First-principles data

[r2SCAN] ordered Ta0.2Nb0.8Mo(110) slab (P4/mmm), 9.0 Å film (remark: doubtful): density of states within about 0.2 eV of the Fermi level = 0.872 states/eV per atom
[r2SCAN] USi3 (Pm-3m): density of states within about 0.2 eV of the Fermi level = 0.687 states/eV per atom, mean Fermi velocity = 4.580 10⁵ m/s
[HSE06] Ti4Pd4Zn intermetallic (I4/mmm), (001) slab, 3.8 Å film: density of states within about 0.2 eV of the Fermi level = 0.713 states/eV per atom
[PBEsol] Ti3Nb (Amm2), (010) surface, 9.5 Å film: density of states within about 0.2 eV of the Fermi level = 1.508 states/eV per atom
[HSE06] yttrium bismuth telluride (Y4BiTe3) (I4/mmm), (100) slab, 9.2 Å film (remark: doubtful): density of states within about 0.2 eV of the Fermi level = 0.404 states/eV per atom
[r2SCAN+SOC] ZrRuRhGa intermetallic (F-43m), (110) slab, 11.0 Å film: density of states within about 0.2 eV of the Fermi level = 0.462 states/eV per atom
[r2SCAN+SOC] RhPt2Al4 intermetallic (R-3m): density of states within about 0.2 eV of the Fermi level = 0.132 states/eV per atom
[HSE06] Mg6ZnIn2 (P-62m), (10-10) surface, 7.0 Å film: density of states within about 0.2 eV of the Fermi level = 0.369 states/eV per atom
[HISS+SOC] AuBi, (110) film, about 10 Å thick: density of states within about 0.2 eV of the Fermi level = 0.447 states/eV per atom
[r2SCAN+rVV10] lanthanum gold arsenide (La3Au2As4) (C2/m): density of states within about 0.2 eV of the Fermi level = 0.283 states/eV per atom
[LDA] IrB (iridium monoboride), slab model of the (11-20) surface, about 14 Å thick, with Rh for the outermost Ir: density of states within about 0.2 eV of the Fermi level = 0.482 states/eV per atom
[PBEsol+SOC] copper molybdenum chloride (Cu2MoCl6) (R-3), 2D sheet, 1 layer: density of states within about 0.2 eV of the Fermi level = 0.518 states/eV per atom, largest spin moment on one atom = 1.790 μB, largest orbital moment on one atom, in size = 0.069 μB
[PBEsol] Mg3La2Pd2 intermetallic (C2/m), (100) slab, 14.4 Å film: density of states within about 0.2 eV of the Fermi level = 0.729 states/eV per atom
[r2SCAN] SrTl3 intermetallic, slab model of the (111) surface, about 8 Å thick, with La for the outermost Sr (remark: doubtful: the k-mesh, or the interpolation on it, may be too coarse): density of states within about 0.2 eV of the Fermi level = 0.653 states/eV per atom
[HSE06] ordered HfSb0.5As0.25P0.25 (P-3m1): density of states within about 0.2 eV of the Fermi level = 0.178 states/eV per atom
[LDA] SrZrPd2 (P4/mmm), (110) surface, 9.6 Å film: density of states within about 0.2 eV of the Fermi level = 0.707 states/eV per atom
[HSE06] barium palladium antimonide (BaPd2Sb2) (P4/nmm): density of states within about 0.2 eV of the Fermi level = 0.428 states/eV per atom
[r2SCAN+SOC] Ti2Ta intermetallic (P6/mmm), (10-11) slab, 4.5 Å film (remark: doubtful: the cells may differ in a second way, such as a distortion that only some of them made, so their differences needn't come from the stated change): density of states within about 0.2 eV of the Fermi level = 1.752 states/eV per atom
[r2SCAN+D3(BJ)] In2Ga2BAs5 (R3m): density of states within about 0.2 eV of the Fermi level = 0.030 states/eV per atom
[SOGGA] TiTaWAl intermetallic, slab model of the (110) surface, about 12 Å thick, with Ga for the outermost Al: density of states within about 0.2 eV of the Fermi level = 0.762 states/eV per atom
[HSEsol] Pt5In intermetallic (C2/m), (100) slab, 9.2 Å film: density of states within about 0.2 eV of the Fermi level = 0.711 states/eV per atom
[HSEsol] Ca2Cu2Ga intermetallic (C2/c), (010) slab, 11.1 Å film: density of states within about 0.2 eV of the Fermi level = 0.474 states/eV per atom
[r2SCAN] calcium rhodium antimonide (CaRhSb2) (R3m), (11-20) slab, 4.3 Å film: density of states within about 0.2 eV of the Fermi level = 0.851 states/eV per atom
[PBEsol] MgSc2Ir (Fm-3m), (110) surface, 7.0 Å film: density of states within about 0.2 eV of the Fermi level = 1.007 states/eV per atom
[PBEsol] BaMgAgGa intermetallic (R3m), (11-20) slab, 4.7 Å film: density of states within about 0.2 eV of the Fermi level = 0.773 states/eV per atom
[vdW-DF-C09] hafnium niobium germanide (HfNb2Ge), slab model of the (001) surface, about 8 Å thick (on the ordered crystal's own axes), with Ta for the outermost Nb: density of states within about 0.2 eV of the Fermi level = 0.892 states/eV per atom
[r2SCAN] YZn4Ga2 (Cmmm): density of states within about 0.2 eV of the Fermi level = 0.278 states/eV per atom
[HSE06] barium strontium rhodium oxide (BaSr2RhO5) (Immm), (010) slab, 8.9 Å film: density of states within about 0.2 eV of the Fermi level = 0.036 states/eV per atom, spin polarisation near the Fermi level = -100 %, largest spin moment on one atom = 0.728 μB
[PBEsol] La6CSb2(111) slab (Fm-3m), 17.3 Å film: density of states within about 0.2 eV of the Fermi level = 1.271 states/eV per atom
[HSE06] titanium tungsten oxide (TiWO3) (C2/m), (100) slab, 10.4 Å film: density of states within about 0.2 eV of the Fermi level = 0.258 states/eV per atom
[r2SCAN+SOC] hafnium zirconium nitride (Hf2ZrN) (Cmmm), (100) slab, 9.6 Å film: density of states within about 0.2 eV of the Fermi level = 0.659 states/eV per atom
[WC] MoPt2, (001) film, about 12 Å thick: density of states within about 0.2 eV of the Fermi level = 0.845 states/eV per atom